Computed values

We ran HSE06 on Cd3Hg3Zn2Se8 in Cmm2 and found that its calculated largest gap near E_F is 0.993 eV and its calculated energy gap between occupied and unoccupied states is 0.993 eV. We ran HSE06+D3(BJ) on a neutral Ga-on-In antisite (site 1 of 2) in In2Ga6Se7S in P3m1 (48-atom cell, from the pure elements) (remark: doubtful: it includes the strain energy of another functional's geometry) and found that its formation enthalpy is -0.3 eV. We ran HSE06+D3(BJ) on Zr substituting for Ti (3-fold site) in Ti2Mo2S7Te in P3m1 (1 in 8) (remark: doubtful: it includes the strain energy of another functional's geometry) and found that its ΔE_sub is -0.1 eV. We ran SevenNet-l3i5 (machine-learned potential) on W6Mo in I4/mmm and found that its softest optical mode frequency at q = 0 (negative if unstable) is 58.50 cm⁻¹. When Cd2Hg3Te5 in Imm2 is calculated with GGA-PBEsol (remark: without LO-TO splitting), the top zone-centre optical mode is 151 cm⁻¹. When Ba2ScP2 in C2/c is calculated with GGA-PBEsol, the DOS near E_F (about ±0.4 eV) is 0.588 states/eV per atom. We ran r²SCAN on a Nb atom occupying a vanadium lattice site (site 2 of 3) in Ba5V5O14 in P-3m1 (site fraction 1/5) (remark: doubtful: the run may have ended in a false, metastable or unconverged electronic or spin state) and found that its DOS near E_F (about ±0.4 eV) is 0.277 states/eV per atom and its degree of spin polarisation around E_F is 91.15 %. When CuPdCo8Ni in Cm is calculated with HSE03, the net magnetic moment μ is 1.5 μB/atom. We ran r2SCAN+SOC on a neutral Hf-site vacancy in SrHfZr2N4 in R3m (32 atoms per supercell, pure elements as reference) (remark: doubtful: it includes the strain energy of another functional's geometry) and found that its formation enthalpy is 4.8 eV. We ran HSE06 on a Li atom occupying a Mg lattice site in MgPtAgGa in F-43m (site fraction 1/8) and found that its DOS near E_F (about ±0.4 eV) is 0.273 states/eV per atom. We ran GGA-PBEsol on ZrCoSi in Cmcm (remark: doubtful: it relaxed to a cell whose proportions differ from the given one's by over 8%) and found that its DOS near E_F (about ±0.4 eV) is 0.606 states/eV per atom. When the (100) surface of V2WSi2 in P4/mbm (16.1 Å film) is calculated with GGA-PBEsol, the E_vac − E_F is 4.7 eV. We ran LDA on the (001) surface of ZnMoO4 in P2/c (9.7 Å film) and found that its CBM depth below vacuum is 5.2 eV. When a neutral Cd vacancy (site 2 of 4) in Cd4Zn2S3Te3 in P1 (24-atom cell, from the pure elements) is calculated with GGA-PBEsol, the formation enthalpy is 2.2 eV. We ran GGA-PBEsol on Zr5Cu2Al in I4/mmm and found that its V/N is 18 Å^3/atom. We ran HISS on a Cu2GeS2Se(010) slab in Imm2 (16.8 Å thick film) (remark: doubtful: it includes the strain energy of another functional's geometry) and found that its surface energy γ is 0.3 J/m^2.